perovskite-phase SrTiO3, (111) film at +1% biaxial strain, space group Cc, pseudocubic axes a ≤ b ≤ c, single domain at 0 K and fixed strain
functional: r2SCAN+rVV10 with its own Born charges and ε∞
remark: this method missed its lab check; a very soft mode makes the permittivity uncertain normal to the film; functionals disagree over twofold along one direction; functionals disagree on how polar it is; the cell is polar, so this may be a frozen ferroelectric's response; omits the quantum motion that keeps real SrTiO3 non-polar
zero-frequency dielectric constant for E ∥ b: 318